{"formula": "fluorinated monoclinic HfO2(001) surface with 7.6 bridging F atoms per nm²", "case": "C atom (bonded to 3 H and N; one of 2 alike) of intact adsorbed SiMe3(NMe2), adsorbed at a surface density of 0.95 × 10¹⁴ per cm²", "xc": "r2SCAN ΔSCF on r2SCAN+rVV10 geometries", "remark": "its lab check passed, but had no case like this; one of several forms of this termination; the surface is metastable, as it has a lower form", "core-level C 1s binding energy (from the vacuum level of the adsorbate-free surface, calibrated to one measured line) [eV]": 290.91}
{"formula": "amorphous Al2O3 with a surface OH density of 7.2 nm⁻²", "case": "C atom (in C2H5Zn; bonded to 3 H and C) of the adsorbed product of the step O-H* + ZnEt2 → O-ZnEt* + C2H6, adsorbed at a surface density of 0.90 × 10¹⁴ per cm²", "xc": "PBEsol ΔSCF on r2SCAN+rVV10 geometries", "remark": "its lab check passed, but had no case like this; one small patch, and a learned potential made the glass; the surface is metastable, as it has a lower form; the product may have lower forms", "core-level C 1s binding energy (from the vacuum level of the adsorbate-free surface, calibrated to one measured line) [eV]": 290.04}
{"formula": "(101)-oriented α-cristobalite SiO2 with a single-silanol surface concentration of 4.9 × 10¹⁴ cm⁻²", "case": "C atom (in C7H9Mn; bonded to 3 H and C) of the adsorbed product of the step O-H* + Mn(EtCp)2 → O-Mn(EtCp)* + EtCpH, adsorbed at a surface density of 0.61 × 10¹⁴ per cm²", "xc": "PBEsol ΔSCF on r2SCAN+rVV10 geometries", "remark": "its lab check passed, but had no case like this; the product may have lower forms", "core-level C 1s binding energy (from the vacuum level of the adsorbate-free surface, calibrated to one measured line) [eV]": 289.81}